With r2SCAN+U, we obtain for Ba2LaCu2CoO7 [Pmmm] a largest spin moment within a sphere of 1.72 μB. With r2SCAN+U, we obtain for MgFe4(PO4)4 [P1] a largest spin moment within a sphere of 3.85 μB.